Calculated properties

Formula; Space group; Case; Theory; Result
pyrite-type MgTe₂; -; -; DFT (r2SCAN); hole mass (harmonic mean over directions) 0.563 m_e
ordered Si₂.₅Ge₁.₅C; C2; substitutional P impurity at the Ge site (P_Ge) (site 1 of 2), 1 out of 9; RPBE; "calculated widest gap near the Fermi level 0.532 eV; calculated gap between filled and empty levels 0.000 eV"
ordered Ge₀.₇₅Si₀.₂₅O₂; C2; -; PBE0@PBE; calculated band gap 6.27 eV
Hg₂Cd₃STe₄; Cm; -; B3LYP; calculated band gap 0.96 eV
Hf₄N₃; I4/mmm; -; AM05; density of states within about 0.4 eV of the Fermi level 0.426 states/eV per atom
Sc2S2Se; I-4m2; (100) surface, 7.5 Å film; PBE0; calculated band gap 2.01 eV
ordered Si₁.₅Ge₀.₅C; Pm; substitutional Sn impurity at the Ge site (Sn_Ge) (site 1 of 2), 1 out of 4; DFT-PBE; density of states within about 0.4 eV of the Fermi level 0.175 states/eV per atom
Pt₂SnSe₆; C2/m; -; PBE+D3(BJ); volume 21.5 Å³/atom